Simulation summary

TaSiC2 (P-4m2); PET-MAD-S 1.6 (machine-learned potential); min. optical phonon freq. at Γ (imag. as negative): 242.7 cm⁻¹
ScHfSn (P4/nmm); PET-MAD-S 1.6 (machine-learned potential); min. optical phonon freq. at Γ (imag. as negative): 90.86 cm⁻¹
CaLaSe2 (P4/mmm); PET-MAD-S 1.6 (machine-learned potential); min. optical phonon freq. at Γ (imag. as negative): 77.19 cm⁻¹
Al4BAs5 (I-4m2); GFN1-xTB (tight binding); min. optical phonon freq. at Γ (imag. as negative): 14.97 cm⁻¹
RuAl5 (P4/mmm); DFT-PBEsol; min. optical phonon freq. at Γ (imag. as negative): 100.2 cm⁻¹
Ti2TaCr (P4/mmm); MACE-MPA-0 (machine-learned potential); min. optical phonon freq. at Γ (imag. as negative): 79.56 cm⁻¹
Ca4PdSe6 (R-3c); DFT-PBEsol; min. optical phonon freq. at Γ (imag. as negative): 23.98 cm⁻¹
TiGe (Cmmm), on the lattice of TiSi; DFT (LDA); min. optical phonon freq. at Γ (imag. as negative): 111.5 cm⁻¹
C28H16S2 (P2_1/c), at 4.5 GPa; r2SCAN+D3(BJ); min. optical phonon freq. at Γ (imag. as negative): 34.25 cm⁻¹
Pb3Se4 (Pbam); MACE-MPA-0 (machine-learned potential); min. optical phonon freq. at Γ (imag. as negative): 12.55 cm⁻¹
UAu2 (P6/mmm); PET-OMat-S (machine-learned potential) (remark: not the ground state); min. optical phonon freq. at Γ (imag. as negative): 61.17 cm⁻¹
CaSnN2 (Pmmn); DFT-PBEsol; min. optical phonon freq. at Γ (imag. as negative): 59.71 cm⁻¹
Sc4Ag2LiAl (R-3m); DFT-PBEsol; min. optical phonon freq. at Γ (imag. as negative): 68.02 cm⁻¹
TaMnPd6 (P4/mmm); PET-OMat-S (machine-learned potential); min. optical phonon freq. at Γ (imag. as negative): 103.7 cm⁻¹
C2H4N4 (P2_1/c); r2SCAN+D3(BJ); min. optical phonon freq. at Γ (imag. as negative): 42.04 cm⁻¹
Au2HgSiSeTe3 (P1); PET-OMAD-S (machine-learned potential); min. optical phonon freq. at Γ (imag. as negative): 18.19 cm⁻¹
RhNi3Al4 (P4/mmm); DFT-HSE06; min. optical phonon freq. at Γ (imag. as negative): 132.2 cm⁻¹
ReMo3O12 (Im-3m); PET-OMat-S (machine-learned potential); min. optical phonon freq. at Γ (imag. as negative): -116.5 cm⁻¹
C46H26Br6N8O12 (P-1), at 1.5 GPa; HSE06+D3(BJ); min. optical phonon freq. at Γ (imag. as negative): 15.63 cm⁻¹
Mn5Pt4Au (P4/mmm); PET-OMat-S (machine-learned potential) (remark: not the ground state); min. optical phonon freq. at Γ (imag. as negative): 42.00 cm⁻¹
Na3AsS4 (Pmn21); PET-MAD-S 1.6 (machine-learned potential); min. optical phonon freq. at Γ (imag. as negative): 24.92 cm⁻¹
Fe3PtNi4 (C2/m); PET-OMat-S (machine-learned potential); min. optical phonon freq. at Γ (imag. as negative): 110.3 cm⁻¹
CuAu5Ga2Bi2 (P3m1); PET-OMat-S (machine-learned potential); min. optical phonon freq. at Γ (imag. as negative): 10.92 cm⁻¹
C14H24N2NiO15P4 (C2/c); r2SCAN+rVV10; min. optical phonon freq. at Γ (imag. as negative): 47.08 cm⁻¹